r2SCAN+DMFT at 600 K with a fixed double counting, paramagnetic run on Ti3InO (Pm-3m), double counting: fixed, bands: r2scan, kelvin: 600 finished: paramagnet's gap by DMFT = 0.0 eV, mass enhancement by DMFT = 1.47, lasting local moment by DMFT = 0.43 μB, instantaneous local moment by DMFT = 1.644 μB
r2SCAN+DMFT at 600 K with U = 6.8 eV and a fixed double counting, paramagnetic run on NiAs-type FeSb (P63/mmc), u: 6.8, double counting: fixed, kelvin: 600 finished: paramagnet's gap by DMFT = 0.0 eV
PBEsol+DMFT at 600 K with a fixed double counting, paramagnetic run on Ta2Fe3Ge (P63/mmc) finished: paramagnet's gap by DMFT = 0.0 eV, mass enhancement by DMFT = 2.51, electronic heat capacity coefficient γ by DMFT, per formula unit = 73.1 mJ/(mol K²), largest instantaneous local moment along one axis by DMFT = 2.01 μB, paramagnet's largest lasting local moment along one axis by DMFT = 1.04 μB
r2SCAN+DMFT at 600 K with a fixed double counting, paramagnetic run on Fe8Pt (I4/mmm) finished: paramagnet's gap by DMFT = 0.0 eV, largest instantaneous local moment along one axis by DMFT = 2.47 μB, paramagnet's largest lasting local moment along one axis by DMFT = 2.02 μB